| Formula | Space group | System | Method | Result |
|---|---|---|---|---|
| NbMnSi | P-62m, No. 189 | - | SCAN | net spin moment 0.8 μB per atom |
| LiPt₂Sn | Fm-3m, No. 225 | - | DFT-PBEsol | DOS within ~0.2 eV of EF 0.439 states/eV per atom; average electron speed at the Fermi level 7.865 10⁵ m/s |
| CoSe | P6₃/mmc, No. 194 | with the lattice vectors of TiSe | DFT-PBE | mean nearest-neighbour (NN) spacing 2.608 Å; ⟨d⟩ from the Co site to its 6 NNs 2.608 Å |
| MgZnO₂ | P-3m1, No. 164 | - | optB86b-vdW+U | CBM effective mass 0.33 m_e |